LaScO3 (lanthanum scandium oxide) (space group No. 148) was studied in HSE06 hybrid DFT, where its elastic modulus C44 equals 50.73 GPa, its ν (Hill average) equals 0.337, its vL (polycrystal) equals 6.206 km s⁻¹, its speed of sound (shear waves, polycrystal) equals 3.075 km s⁻¹ and its Debye temperature ΘD from the average sound velocity equals 423.2 K. Zr5C4O (space group C2/m) was studied in r2SCAN+rVV10+SOC, where its density of states N(E) averaged over approximately EF ± 0.4 eV equals 0.282 states/eV per atom. ScSbO4 (space group No. 14) was studied in HSE06 hybrid DFT, where its unit cell dimension a equals 5.695 Å, its unit cell dimension b equals 4.726 Å and its unit-cell edge length c equals 5.644 Å. A neutral Ge-on-Ru antisite in Ru4Zn2GaGe (space group P4/mmm) (32-atom cell) was studied in optB88-vdW, where its density of states N(E) averaged over approximately EF ± 0.4 eV equals 0.849 states/eV per atom. Pt3SrSi2(10-10) surface (space group No. 194) (d_slab = 10.9 Å) was studied in HSE06 hybrid DFT, where its calculated VBM–CBM gap equals 0.0 eV. Antimony substituting for titanium in TiS2 (titanium disulphide) (space group No. 141) (1 out of 8) was studied in HSE06 hybrid DFT, where its calculated E_LUMO − E_HOMO equals 0.000 eV. Sn4Au3(100) surface (space group No. 12) (d_slab = 11.3 Å) was studied in vdW-DF3-opt2 (remark: doubtful: it includes the strain energy of another functional's geometry), where its surface energy per unit area equals 0.8 J m-2. Hafnium substituting for titanium in TiCu2Ag2S4 (space group No. 121) (1 out of 4) was studied in r2SCAN meta-GGA, where its unit cell dimension a equals 5.557 Å, its unit-cell edge length c equals 11.74 Å, its average distance from the impurity site to the 4 nearest atoms equals 2.377 Å and its change in cell volume per atom equals 1.454 %.